[B2GP-PLYP-D3(BJ)//ωB97X-D3(BJ)] reaction MoO₂Cl(OH)(g) → MoOCl(OH)(g) + O(g) (remark: not checked against measurements): BDE at 0 K = 6.57 eV
[PBE0-D3(BJ)//ωB97X-D3(BJ)] gas-phase dissociation Cu(acac)(N2) → Cu(acac) + N2, acac: acetylacetonato (remark: not checked against measurements): BDE at 0 K = 0.83 eV
[r²SCAN-D4//ωB97X-D3(BJ)] vapor-phase InCl₂(OCH₂CF₃) splitting into neutral InCl₂ and OCH₂CF₃ fragments (remark: not checked against measurements): BDE at 0 K = 2.92 eV
[PBE0-D3(BJ)//ωB97X-D3(BJ)] gas-phase dissociation Au(PMe3) → Au + PMe3 (remark: not checked against measurements): BDE at 0 K = 1.45 eV
[ωB97M-V//ωB97X-D3(BJ)] the gas-phase dissociation LaHCl2 → LaHCl + Cl (remark: not checked against measurements): BDE at 0 K = 5.41 eV
[ωB97M-V//ωB97X-D3(BJ)] reaction COCl₂(g) → ClCO(g) + Cl(g) (remark: not checked against measurements): BDE at 0 K = 3.30 eV
[CCSD(T)//ωB97X-D3(BJ)] the gas-phase dissociation InCl(NMe3) → In(NMe3) + Cl (remark: not checked against measurements): BDE at 0 K = 4.59 eV
[ωB97M-V//ωB97X-D3(BJ)] gas-phase dissociation NiCl2(OMe2) → NiCl2 + Me2O (remark: not checked against measurements): BDE at 0 K = 0.91 eV
[B2GP-PLYP-D3(BJ)//ωB97X-D3(BJ)] gas-phase dissociation GeH(OMe) → GeH + OCH3 (remark: not checked against measurements): BDE at 0 K = 3.83 eV
[r²SCAN-D4//ωB97X-D3(BJ)] gas-phase dissociation InH(OEt) → In(OEt) + H (remark: not checked against measurements): BDE at 0 K = 1.02 eV
[B2GP-PLYP-D3(BJ)//ωB97X-D3(BJ)] gas-phase dissociation Y(OMe)2 → Y(OMe) + OCH3 (remark: not checked against measurements): BDE at 0 K = 4.44 eV
[PBE0-D3(BJ)//ωB97X-D3(BJ)] gas-phase dissociation Si(NH2)(NMe2)2 → Si(NMe2)2 + NH2 (remark: not checked against measurements): BDE at 0 K = 2.58 eV
[PBE0-D3(BJ)//ωB97X-D3(BJ)] the gas-phase dissociation Ru(allyl)I(CO)3 → Ru(allyl)(CO)3 + I (remark: not checked against measurements): BDE at 0 K = 2.44 eV
[ωB97M-V//ωB97X-D3(BJ)] reaction H₂CS(g) → CH₂(g) + S(g) (remark: not checked against measurements): BDE at 0 K = 5.66 eV
[PBE0-D3(BJ)//ωB97X-D3(BJ)] reaction AsO(OH)₂(g) → As(OH)₂(g) + O(g) (remark: not checked against measurements): BDE at 0 K = 3.56 eV
[ωB97M-V//ωB97X-D3(BJ)] reaction IrCl(OH)(g) → Ir(OH)(g) + Cl(g) (remark: not checked against measurements): BDE at 0 K = 4.02 eV
[r²SCAN-D4//ωB97X-D3(BJ)] gas-phase dissociation AlCl(OMe) → AlCl + OCH3 (remark: not checked against measurements): BDE at 0 K = 2.93 eV
[B2GP-PLYP-D3(BJ)//ωB97X-D3(BJ)] gas-phase dissociation EtCOOH → CH3CH2CO2 + H, parent molecule: propionic acid (remark: not checked against measurements): BDE at 0 K = 4.63 eV
[PBE0-D3(BJ)//ωB97X-D3(BJ)] reaction SbBr₂(NH₂)(g) → SbBr(NH₂)(g) + Br(g) (remark: not checked against measurements): BDE at 0 K = 2.90 eV
[PBE0-D3(BJ)//ωB97X-D3(BJ)] the gas-phase dissociation Mo(CO)4(PMe3) → Mo(CO)3(PMe3) + CO (remark: not checked against measurements): BDE at 0 K = 1.77 eV
[PBE0-D3(BJ)//ωB97X-D3(BJ)] gas-phase dissociation Ru(MeCp)H → Ru(MeCp) + H (remark: not checked against measurements): BDE at 0 K = 3.11 eV
[ωB97M-V//ωB97X-D3(BJ)] gas-phase dissociation SiH3CH2SiH2Me → SiH3CH2SiHCH3 + H, parent molecule: 1,3-disilabutane (remark: not checked against measurements): BDE at 0 K = 3.97 eV
[PBE0-D3(BJ)//ωB97X-D3(BJ)] gas-phase dissociation TaCl(OEt) → Ta(OEt) + Cl (remark: not checked against measurements; a ground state's spin is unsure): BDE at 0 K = 5.42 eV
[PBE0-D3(BJ)//ωB97X-D3(BJ)] vapor-phase NiCl₂(OH₂) splitting into neutral NiCl₂ and H₂O fragments (remark: not checked against measurements): BDE at 0 K = 0.73 eV
[ωB97M-V//ωB97X-D3(BJ)] reaction CF₃CH₂I(g) → CH₂ICF₂(g) + F(g), parent molecule: 1,1,1-trifluoro-2-iodoethane (remark: not checked against measurements): BDE at 0 K = 5.23 eV
[ωB97M-V//ωB97X-D3(BJ)] gas-phase dissociation YCp → Y + Cp (remark: not checked against measurements; a ground state's spin is unsure; an atom's spin-orbit lowering may be too small): BDE at 0 K = 4.06 eV
[r²SCAN-D4//ωB97X-D3(BJ)] gas-phase dissociation SiH(vinyl) → Si(vinyl) + H (remark: not checked against measurements): BDE at 0 K = 3.01 eV
[ωB97M-V//ωB97X-D3(BJ)] gas-phase dissociation Mo(dmae)2 → Mo(dmae) + dmae, dmae: 2-dimethylaminoethoxo (remark: not checked against measurements; a ground state's spin is unsure): BDE at 0 K = 5.15 eV
[r²SCAN-D4//ωB97X-D3(BJ)] the gas-phase dissociation Mo(CO)5(PF3) → Mo(CO)4(PF3) + CO (remark: not checked against measurements): BDE at 0 K = 1.79 eV
[B2GP-PLYP-D3(BJ)//ωB97X-D3(BJ)] the gas-phase dissociation ReO3Cl → ReO2Cl + O (remark: not checked against measurements): BDE at 0 K = 6.15 eV
[B2GP-PLYP-D3(BJ)//ωB97X-D3(BJ)] gas-phase dissociation In(EtCp)Me2 → In(EtCp)Me + CH3 (remark: not checked against measurements): BDE at 0 K = 2.45 eV
[PBE0-D3(BJ)//ωB97X-D3(BJ)] the gas-phase dissociation InEtCl → InEt + Cl (remark: not checked against measurements): BDE at 0 K = 2.97 eV